Computed values

harmonic transition-state theory on RPBE//rev-vdW-DF2 gives dissociation of adsorbed CH₃N into CH₂N* and H* on Si-terminated NiSi₂(111) a 200 °C forward rate constant, log10(k/s⁻¹) of 9.5, a 300 °C forward rate constant, log10(k/s⁻¹) of 10.1, a 400 °C forward rate constant, log10(k/s⁻¹) of 10.6 and a 300 °C reverse rate constant per site at unit coverages, log10(k/s⁻¹) of 6.4.

RPBE ΔSCF on r2SCAN+rVV10 geometries predicts that a Mo atom (bonded to 6 F) of intact adsorbed MoF6 on clean (010) face of orthorhombic NiSi (Pnma, shortest axis b) (adsorption density 0.89 nm⁻²) (remark: its lab check passed, but had no case like this; the thin slab distorts; the surface is metastable, as it has a lower form; partly dissociated, with a bond stretched by over 18%; its calibration, in a metal, may not carry over; at best metastable, as a reacted form is lower; about the mean of a spin-split line; less sure for a transition metal in a compound) has a Mo 3d5/2 binding energy (referenced to the Fermi level, calibrated to one measured line) of 229.68 eV.

DFT (r2SCAN) predicts that (V, N)-codoped HfO₂ in the antipolar Pbca structure (3.12% cation and 1.56% anion substitution, respectively) (zero pressure, one Hf₃₁VO₆₃N SQS) (remark: not checked against measurements) has a shortest axis of the pseudocubic unit cell of 4.996 Å, a median of the three pseudocubic lattice parameters of 5.056 Å and a maximum pseudocubic lattice parameter of 5.222 Å.

r2SCAN+rVV10 predicts that one Al atom on free-standing monolayer 1H-WSe2 with two neighbouring empty Se columns (remark: not checked against measurements; leaving the opening costs more) has a ΔE‡ for passage through the sheet, relative to the landing site of 0.55 eV and a penetration barrier through the sheet from the most stable site of 0.66 eV.